At the GGA-PBEsol level, BaSr$_2$CaO$_4$ in Cmmm shows an atomic volume of 16.9 A^3/atom.